Simulation summary

We ran TASK on interstitial H atom in the vicinity of the a-Y₂O₃/a-SiO₂ interface (host a-Y₂O₃, depth from interface 1: 3.7 Å, bonded neighbors: 1 O at q = +1, 3 Y at q = -1) (remark: one site in one model; includes a wider rearrangement of the stack; its depth differs with its charge; the same calculation in HSE06 missed its lab check) and found that its +1/-1 CTL referenced to the VBM of amorphous Y₂O₃ is 2.37 eV.